Ba4Nb2O9 (P6_3/m) by PBEsol → formation energy -2.96 eV per atom
Cu2Ga2STe3 (C2) by r2SCAN → theoretical band gap 0.77 eV
FrBe2BO3F2 (R32), +2% biaxial strain in the (0001) plane by rSCAN → theoretical smallest direct gap 6.237 eV
BaPdSn (P6_3/mmc) by r2SCAN → volume 30.8 Å³ per atom
NbAu2 (Cmcm) by LDA (remark: doubtful: it includes the strain energy of another functional's geometry) → formation energy -0.13 eV per atom
TiAl6 (C2/m) by MACE-MPA-0 (machine-learned potential) → volume 16.3 Å³ per atom
Mg4S5O3 (R3) by LDA (remark: doubtful) → hole mass (harmonic mean over directions) 2.795 m_e
CaBeSi2N4 (I-4) by r2SCAN → theoretical band gap 3.65 eV
Cu2HgTiTe4 (I-42m) by r2SCAN → theoretical smallest direct gap 0.291 eV
TaNi6Si4 (P-6m2) by PBEsol → bulk modulus 219 GPa
BaAsF (Cmcm), +1% biaxial strain in the (001) plane by LDA (remark: doubtful) → density of states within about 0.2 eV of the Fermi level 0.170 states/eV per atom
CsRbSe (F-43m), in the CsRbTe lattice by r2SCAN → mean distance to the nearest neighbour 3.804 Å, mean distance from the Se site to its 8 nearest neighbours 3.804 Å
Sc3NiCu2 (Cmmm), under an applied pressure of 2 GPa by r2SCAN (remark: without LO-TO splitting) → highest zone-center phonon 249 cm⁻¹
Cs2Na2HgAs2 (R-3m) by LDA → lowest optical phonon at the zone centre (negative if imaginary) 33.19 cm⁻¹
Al3InSb2Bi2 (Fmm2) by r2SCAN → theoretical band gap 0.50 eV
BaCo2F6 (P-31m), under uniaxial strain of +2.4% in the [11-20] direction by PBEsol → magnetic moment 0.67 μB per atom
manganese gallate (P-3m1) by rVV10 (remark: not the ground state; without LO-TO splitting) → highest zone-center phonon 592 cm⁻¹
BiRhBr6 (C2) by PBEsol+DMFT → largest lasting moment of a d shell in the paramagnet 0.017 μB, largest instantaneous moment of a d shell 1.122 μB
CdSnF6 (P312), in the MgSnF6 lattice by QSGW → theoretical smallest direct gap 9.793 eV
L10 CoPd by PBEsol (remark: not the ground state) → volume 12.8 Å³ per atom
hexagonal close-packed zinc, initial structure: hcp by MS1 → density of states within about 0.2 eV of the Fermi level 0.180 states/eV per atom, mean Fermi velocity 15.10 10⁵ m/s
Zr2As (I4/mmm), under uniaxial strain of -1% in the [001] direction by LAK → density of states within about 0.2 eV of the Fermi level 0.578 states/eV per atom
In3GaNP2As (Pm) by HSE06 → density of states within about 0.4 eV of the Fermi level 0.023 states/eV per atom, energy of mixing from In4NP2As and Ga4NP2As in the Pmm2 structure 0.782 meV/atom
Sn2ZnO3 (C2/m) by MACE-MPA-0 (machine-learned potential) → lowest optical phonon at the zone centre (negative if imaginary) -111.6 cm⁻¹